Calculated properties

[r2SCAN+rVV10] GaInSeTe, isolated sheet (remark: doubtful): electron affinity (EA) = 4.37 eV
[PBE+D3(BJ)] CaH4CdO4, neutral V_H defect (site 2 of 2) in a sheet, 20-atom cell (remark: doubtful): electron affinity (EA) = 3.98 eV
[MS2] HgSO4, Ga_Hg defect in a sheet, 1 in 4 (remark: doubtful): electron affinity (EA) = 5.94 eV
[r2SCAN] β-Zn2BaP2, (100) face, 5.9 Å film: electron affinity (EA) = 3.54 eV
[PBEsol] cubic SrF2 (Fm-3m), (311) surface, 8.8 Å film: electron affinity (EA) = 0.64 eV
[PBE+D3(BJ)] monoclinic Pt2SSe3 (P2/m), isolated sheet, 1 layer: electron affinity (EA) = 4.53 eV
[HSEsol] 2H-SnS2, isolated sheet, 4 layers: electron affinity (EA) = 5.08 eV; vs experiment: SnS2 (P-3m1): electron affinity = 4.24 eV
[r2SCANh] tetragonal AlSc2N3 (I4/mmm), (110) face, 8.8 Å film: electron affinity (EA) = 2.26 eV
[vdW-DF-cx] AgCl, (001)-cut slab, about 11 Å thick, with K for the outermost Ag: electron affinity (EA) = 1.72 eV
[PBE+D3(BJ)] monoclinic AlAgCl4 (C2/m), isolated sheet, 2 layers: electron affinity (EA) = 3.42 eV
[PBE+D3] hexagonal GaTe, isolated sheet, 2 layers: electron affinity (EA) = 4.07 eV
[PBEsol] Ga3AlTe2Se2, isolated sheet (remark: doubtful): electron affinity (EA) = 3.74 eV
[WC] monoclinic Ge2BiSbTe5 (Cm), (010) face, 12.1 Å film: electron affinity (EA) = 3.88 eV
[r2SCAN] Nb2HfO6 (P42/mnm), (001) surface, 17.9 Å film (remark: doubtful: the cells may differ in a second way, such as a distortion that only some of them made, so their differences needn't come from the stated change): electron affinity (EA) = 3.48 eV
[HSE03] trigonal PtS2 (P-3m1), isolated sheet, 2 layers: electron affinity (EA) = 4.66 eV
[LDA] rhombohedral AlGaPSb (R3m), (11-20) face, 8.3 Å film: electron affinity (EA) = 4.29 eV